Computed values

| Compound | System | Method | Remark | Result |
|---|---|---|---|---|
| a free-standing (-101) film of 8 cation layers cut from monoclinic (P21/c) HfO2 | with 1 NH3 taken up on each face per 35 Å² cell | r2SCAN+rVV10 | not checked against measurements; sensitive to the arrangement of H | mean nearest-neighbor cation–anion distance in cation layer 7 from the face with higher E_vac 2.123 Å; mean nearest-neighbor cation–anion distance in cation layer 8 from the face with higher E_vac 2.111 Å |
| polar o-phase (Pca21) ZrO₂ (011) film with 8 layers of metal ions and vacuum on both sides | polar axis c, 1×2 cell, with 3 × (F⁻ added on the positive face and O replaced by F on the negative face) per 76 Å² cell | r2SCAN+rVV10 | not checked against measurements; it may have no barrier to the lower form; only metastable | average bond length in cation layer 7 from the positive polar surface 2.141 Å; average bond length in cation layer 8 from the positive polar surface 2.064 Å |
| polar o-phase (Pca21) Hf₀.₅Zr₀.₅O₂ (011) film with 8 layers of metal ions and vacuum on both sides | polar axis c, Hf and Zr in alternate planes, with 1 × (O replaced by N on the positive face and O replaced by F on the negative face) per 37 Å² cell | r2SCAN+rVV10 | not checked against measurements | average bond length in cation layer 7 from the positive polar surface 2.142 Å; average bond length in cation layer 8 from the positive polar surface 2.080 Å |
| free-standing θ-Al₂O₃(010) slab (C2/m) with 12 cation layers | indexed on a 11.8 × 2.9 × 5.6 Å cell, bare | r2SCAN+rVV10 | not checked against measurements | mean nearest-neighbor cation–anion distance in cation layer 7 from the face with higher E_vac 1.850 Å; mean nearest-neighbor cation–anion distance in cation layer 8 from the face with higher E_vac 1.850 Å; mean nearest-neighbor cation–anion distance in cation layer 9 from the face with higher E_vac 1.850 Å; mean nearest-neighbor cation–anion distance in cation layer 10 from the face with higher E_vac 1.848 Å; mean nearest-neighbor cation–anion distance in cation layer 11 from the face with higher E_vac 1.811 Å; mean nearest-neighbor cation–anion distance in cation layer 12 from the face with higher E_vac 1.764 Å |